{"formula": "tetragonal Al3As2Sb", "sg": "I-4m2, #119", "xc": "MS2", "electron effective mass [m0]": 0.34}
{"formula": "tetragonal lutetium niobium oxide LuNbO4", "sg": "I41/amd, #141", "xc": "GGA-PBEsol", "atomic volume [A^3/atom]": 13.9}
{"formula": "beta-MoSi2", "case": "vanadium replacing molybdenum, 16.7% V", "xc": "r²SCAN", "remark": "doubtful: the moment doesn't fit the electron count, so bands are partly filled on this k-mesh", "net spin magnetic moment per cell [μB]": 0.501, "highest spin magnetic moment among all atomic sites [μB]": 0.308}
{"formula": "cubic Co3Cu intermetallic", "sg": "Pm-3m, #221", "xc": "RPBE", "theoretical bandgap [eV]": 0.00}
{"formula": "monoclinic ordered CdAs0.5P1.5", "sg": "C2, #5", "case": "neutral phosphorus-site vacancy (VP) (next to 2 P), 24-atom cell, from the pure elements", "xc": "GGA-PBEsol", "ΔE_f [eV]": 1.89}
{"formula": "hexagonal hafnium nickel antimonide HfNi2Sb(10-10) surface", "sg": "P63/mmc, #194", "case": "3.6 Å film", "xc": "r²SCAN", "WF [eV]": 3.71}
{"formula": "CrSn2 intermetallic", "case": "thin (0001)-oriented layer, about 7 Å thick", "xc": "GGA-PBE", "density of states N(E) averaged over approximately E_F ± 0.2 eV [states/eV per atom]": 0.746, "highest spin magnetic moment among all atomic sites [μB]": 3.501}
{"formula": "Si3Ge2Sn", "sg": "P3m1", "case": "(11-20) surface, 4.0 Å film, hydrogen-capped", "xc": "r²SCAN", "nucleus-to-nucleus film thickness excluding hydrogen atoms [Å]": 2.139, "minimum interatomic distance excluding H atoms [Å]": 2.336}
{"formula": "trigonal Li3Cl2Br", "sg": "P3m1, #156", "xc": "GGA-PBE", "formation energy from the elements [eV per atom]": -1.80}
{"formula": "TaNbN2", "sg": "Pmm2", "case": "P substituting for N (next to 4 Nb and 2 Ta), 1 in 16", "xc": "GGA-PBEsol", "remark": "doubtful: the average over energy may be far from the value at the Fermi level itself, and can even change the other way", "density of states N(E) averaged over approximately E_F ± 0.4 eV [states/eV per atom]": 0.102}
{"formula": "orthorhombic magnesium copper zinc oxide Mg2CuZnO4", "sg": "Pmmm, #47", "xc": "PBE+U", "density of states N(E) averaged over approximately E_F ± 0.4 eV [states/eV per atom]": 0.271}
{"formula": "trigonal SnSi5C6", "sg": "P3m1, #156", "xc": "GFN1-xTB (tight binding)", "Hill shear modulus [GPa]": 125.5, "Hill-averaged Young's modulus [GPa]": 311.6, "C11 [GPa]": 408.7, "C12 [GPa]": 118.5}
{"formula": "monoclinic ordered Hf0.5Ti0.5Si2", "sg": "P2/c, #13", "case": "neutral titanium-site vacancy (VTi), 24-atom cell, from the pure elements", "xc": "SevenNet-l3i5 (machine-learned potential)", "ΔE_f [eV]": 3.60}
{"formula": "triclinic In4AlGaP2As4", "sg": "P1, #1", "xc": "GGA-PBEsol", "atomic volume [A^3/atom]": 25.3}
{"formula": "hexagonal niobium tungsten selenide NbWSe4", "sg": "P-6m2, #187", "case": "neutral selenium self-interstitial (Se_i), 54-atom cell, from the pure elements", "xc": "PBE+D3(BJ)", "ΔE_f [eV]": 2.12}
{"formula": "trigonal lutetium fluoride LuF3", "sg": "P-3m1, #164", "xc": "r²SCAN", "theoretical bandgap [eV]": 7.95}
{"formula": "Al3GaN2P2", "sg": "P3m1", "xc": "GGA-PBE", "remark": "doubtful: it includes the strain energy of another functional's geometry", "Al2NP–Ga2NP mixing energy (P3m1 endmembers as reference) [meV atom⁻¹]": 27.91}
{"formula": "InGaSeTe", "case": "neutral tellurium-site vacancy (VTe) in a sheet, 36-atom cell", "xc": "HSE06@PBE", "remark": "doubtful", "CBM depth below vacuum [eV]": 3.79}
{"formula": "beta-Co(001) surface", "case": "15.6 Å film", "xc": "vdW-DF-cx", "density of states N(E) averaged over approximately E_F ± 0.2 eV [states/eV per atom]": 1.183, "spin polarization near E_F [%]": -73.29, "highest spin magnetic moment among all atomic sites [μB]": 1.808}
{"formula": "FePdSi2", "sg": "P21", "xc": "MACE-MPA-0 (machine-learned potential)", "formation energy from the elements [eV per atom]": -0.42}
{"formula": "Zr3WTiC5", "sg": "R3m", "xc": "rev-vdW-DF2", "remark": "doubtful: it includes the strain energy of another functional's geometry", "formation energy from the elements [eV per atom]": -0.79}
{"formula": "trigonal Cs3SbAsI9", "sg": "P3m1, #156", "case": "neutral hydrogen interstitial defect (H_i), 28-atom cell", "xc": "GGA-PBE", "maximum displacement of a host atom from its unrelaxed position [Å]": 0.932}
{"formula": "diamond cubic Sn(110) surface", "case": "14.1 Å film, hydrogen-capped", "xc": "r²SCAN", "CBM depth below vacuum [eV]": 4.44}
{"formula": "rhombohedral ordered Mg0.5Cd0.5Te(11-20) surface", "sg": "R3m, #160", "case": "9.2 Å film", "xc": "HSE", "CBM depth below vacuum [eV]": 3.34}